| formula | space group | functional | calculated difference between the lowest direct gap and the fundamental band gap in mBJ [eV] |
|---|---|---|---|
| lead platinum oxide (PbPtO3) | Cmcm | mBJ | 0.29 |